Calculated properties

| compound | space group | method | result |
|---|---|---|---|
| Sr3Se2O9 | P63/mmc | HSE06 hybrid DFT | calculated minimum direct band gap 3.95 eV |
| Ca2Ga2GeO7 | P2_1 | HSE06 hybrid DFT | calculated minimum direct band gap 5.09 eV |
| stannite-type CuZn2InS4 | - | HSE06 hybrid DFT | calculated minimum direct band gap 2.05 eV; calculated SOC-corrected band gap 2.05 eV |
| Cu2BeGeS4 | I-42m | HSE06 hybrid DFT | calculated minimum direct band gap 1.65 eV; calculated SOC-corrected band gap 1.54 eV |